Simulation summary

## aqueous [Zr(C2H3O3)(OH)(H2O)5]²⁺, dodecahedral, singlet, ligand bound by 1 alcohol OH and 1 carboxyl O, protonated at coordinated alcohol O; ligand, in any protonation state: glycolate
ωB97M-V/SMD//B3LYP-D4 with no outer waters results
highest occupied MO energy: -10.721 eV
ε_LUMO (orbital may be diffuse): 0.359 eV
implicit solvation energy: -1035.5 kJ mol⁻¹
electric dipole moment μ (centre-of-mass origin): 23.50 D

## aqueous [Hf(H2PO4)2(H2O)6]²⁺, dodecahedral, singlet, ligand bound by 2 phosphoryl O, protonated at phosphoryl O ×4; ligand, in any protonation state: phosphate
ωB97M-V/SMD//B3LYP-D4 with no outer waters results
highest occupied MO energy: -11.064 eV
ε_LUMO (orbital may be diffuse): 0.275 eV
implicit solvation energy: -1159.5 kJ mol⁻¹
electric dipole moment μ (centre-of-mass origin): 37.48 D